{"compound": "(101)-oriented α-cristobalite SiO2 with 4.9 single surface silanol groups per square nanometer", "system": "etch step (*O)2(*S)SiF + HF(g) → (*O)2SiF2 + *SH (HF breaking the Si-S back bond; S in place of one of the site's O neighbours), 1.63 nm² slab model", "method": "HSE06-D3(BJ)//r2SCAN+rVV10", "remark": "r2SCAN+rVV10 missed its lab check on barriers; a higher saddle may lie on the way", "activation barrier relative to the adsorbed reactants [eV]": 1.76, "transition state energy E_TS referenced to the free reactants [eV]": 1.07, "reverse activation energy [eV]": 1.07}
{"compound": "Si(111), with one F on each top Si atom", "system": "etch step (*Si)3Si• + CH3Cl(g) → (*Si)3SiCl + CH3(g) (the dangling bond taking Cl from CH3Cl), 1.15 nm² cell", "method": "rev-vdW-DF2//r2SCAN+rVV10", "remark": "r2SCAN+rVV10 missed its lab check on barriers; semilocal DFT tends to lower or remove radicals' barriers", "activation barrier relative to the adsorbed state [eV]": 0.20, "apparent activation barrier relative to the separated reactants [eV]": -0.13, "reverse activation barrier relative to the adsorbed products [eV]": 0.30, "overall energy barrier, desorption included (largest energy rise from any state to any later state) [eV]": 0.20}